Calculated properties

At the r²SCAN level, a rhodium-on-zinc substitution (Rh_{Zn}) in cubic ordered ZnSe0.25S0.75 (space group P-43m) (chemically ordered alloy) shows a distance from the Rh atom to its nearest neighbour, S (charge +2) of 2.28 Å, a displacement of the Rh atom from the lattice site (charge +2) of 0.13 Å, a distance from the Rh atom to its nearest neighbour, S (charge 0) of 2.40 Å, a displacement of the Rh atom from the lattice site (charge 0) of 0.05 Å, a distance from the Rh atom to its nearest neighbour, S (charge -1) of 2.37 Å and a displacement of the Rh atom from the lattice site (charge -1) of 0.33 Å.